Task: estimate the TM result for VMoSe3Te [P3m1].
Answer: magnetic moment 0.15 Bohr magnetons per atom